Cu<sub>2</sub>InGaO<sub>4</sub> (space group P-3m1, trigonal), +2% uniaxial strain along [0001]; PBEsol; cell length a: 3.114 angstrom; unit-cell parameter c: 11.77 angstrom; calculated density: 6.309 g cm⁻³; mean distance to the closest neighbouring atom: 1.919 angstrom; smallest first-neighbour distance of indium: 2.154 angstrom; longest In bond length in the first coordination shell: 2.154 angstrom
Cd2ZnS3 (space group I-4m2), +1.5% biaxial strain in the (001) plane; PBE; cell length a: 4.113 angstrom; unit-cell parameter c: 17.08 angstrom; calculated density: 4.441 g cm⁻³; mean distance to the closest neighbouring atom: 2.477 angstrom; smallest first-neighbour distance of cadmium: 2.553 angstrom; longest Cd bond length in the first coordination shell: 2.556 angstrom
TiNbCo<sub>4</sub>Al<sub>2</sub> (space group P-4m2, tetragonal), +0.5% biaxial strain in the (001) plane; PBE; cell length a: 3.582 angstrom; unit-cell parameter c: 8.065 angstrom; calculated density: 6.907 g cm⁻³; mean distance to the closest neighbouring atom: 2.533 angstrom; smallest first-neighbour distance of cobalt: 2.533 angstrom; longest Co bond length in the first coordination shell: 2.730 angstrom
ordered Zr<sub>0.5</sub>Ti<sub>0.5</sub>N (space group C2/m, monoclinic), C2/m order; r2SCAN; cell length a: 13.68 angstrom; lattice parameter b: 3.128 angstrom; unit-cell parameter c: 6.256 angstrom; calculated density: 6.393 g cm⁻³; mean distance to the closest neighbouring atom: 2.169 angstrom; β (conventional cell): 103.3 deg